First-principles data

## ordered AlSb$_{0.5}$As$_{0.5}$ (space group P-4m2, tetragonal), interstitial boron, an ordered alloy
r2SCAN+rVV10 results
net atomic charge of B from Bader analysis, defect charge state +1: -0.94 e
net atomic charge of B from Bader analysis, defect charge state 0: -1.10 e
net atomic charge of B from Bader analysis, defect charge state -1: -1.29 e

## ordered AlSb$_{0.125}$As$_{0.875}$ (space group F-43m, cubic), boron substituting for antimony, an ordered alloy
r2SCAN meta-GGA results
net atomic charge of B from Bader analysis, defect charge state -1: -2.78 e
net atomic charge of B from Bader analysis, defect charge state -2: -3.05 e